Calculations on a C atom (in C5H13O2Si; bonded to 2 H, C and Si) of the adsorbed product of the step O-H* + Si(nPr)(OMe)3 → O-Si(nPr)(OMe)2* + MeOH on OH-terminated amorphous SiO2 (4.1 OH nm⁻²) (at a coverage of 0.69/nm²) with r2SCAN+rVV10 (remark: one small patch, and a learned potential made the glass; the surface is metastable, as it has a lower form; the product may have lower forms) yield a bond distance R(C–H) of 1.10 Å, an internuclear distance of the carbon-carbon bond of 1.54 Å, a bond distance R(C–Si) of 1.84 Å and a vertical position with respect to the top non-H surface atom prior to adsorption of 2.2 Å.

With LAK on r2SCAN geometries, we obtain for an O atom (bonded to 1 In, 1 Ga and 1 Zn; 3.53 Å from the defect) at interstitial H (charge -1; as a hydroxyl; nearest metals In at 2.6 Å, Zn at 2.6 Å, Ga at 2.7 Å, Ga at 2.8 Å and In at 3.0 Å) in amorphous InGaZnO4 (remark: such values missed their lab check; a learned potential made the glass; metals trap two of the electrons, and in HSE06 such forms are almost never as stable as charge +1; includes a lasting rearrangement of the glass) a C_Q (e²qQ/h) of ¹⁷O of 5.47 MHz.

Calculations on SiH2Cl2 on the fluorinated (111) surface of bixbyite In2O3 carrying 3.4 bridging F atoms per nm² (coverage 0.56 per nm², reacted: split into SiH2Cl (on O) and Cl (on In), 1 Si-Cl bond opened) with r2SCAN+rVV10 (remark: not checked against measurements; other products may be lower) yield an energy of reactive adsorption from the gas phase, negative for exothermic adsorption of -1.82 eV.

With HSE06-D3//r2SCAN+rVV10, we obtain for SiPh(OMe)3 adsorbed on amorphous Al2O3 with 7.2 OH per nm² (associative (non-dissociative) adsorption at 0.45 nm⁻²) (remark: not checked against measurements; one small patch, and a learned potential made the glass; the surface is metastable, as it has a lower form) an Ead (negative values indicate attraction to the surface) of -1.71 eV.

Calculations on SiH4* dissociation into SiH3* and H* on the Si-terminated C49-TiSi2(021) surface (a < c < b) with RPBE//rev-vdW-DF2 (remark: the reactant is unbound in this method, so this means little) yield a barrier height from the adsorbed reactant to the transition state of 0.13 eV.

Calculations on In on Al's site in L12 Al3Sc [Pm-3m] with PBEsol (remark: not checked against measurements) yield a defect relaxation volume of 6.5 Å^3, a (dE_f/dε_∥)_min over orientations, (001) biaxial strain, tension positive of -65 meV/%, a largest (most positive or least negative) strain derivative of the formation energy among defect orientations, (001) biaxial tension of -54 meV/%, a dE_f/dε for uniaxial stress ∥ [100] (ε > 0 in tension, min. over orientations) of -27 meV/% and a strain sensitivity of the defect formation energy under [100] uniaxial tensile stress, signed maximum over orientations of -18 meV/%.

Calculations on the aqueous cleavage of the Si-O bond of Si(OSiH3)2F-OSiH3 (a cluster model of SiO2) by OH⁻ (3 further explicit waters, etchant at 1 mol/L, associative path) with ωB97M-V/SMD//B3LYP-D4 (remark: this method missed its lab check) yield an electronic energy of the entrance-channel complex relative to the separated-reactant asymptote of -38.3 kJ/mol, an electronic energy of the intermediate (IM, adduct) relative to the separated-reactant asymptote of -115.9 kJ/mol, a second-step (Si–O bond scission) transition-state electronic energy relative to the reactants at infinite separation of -63.8 kJ/mol and an E_elec(PC) rel. to isolated reactants of -91.5 kJ/mol.

With r2SCAN-D4//ωB97X-D3(BJ), we obtain for the electron-attachment-induced fragmentation of vapor-phase CClI3 into CClI2⁻ and neutral I (remark: not checked against measurements) a thermodynamic energy threshold E_thr at 0 K of -0.92 eV.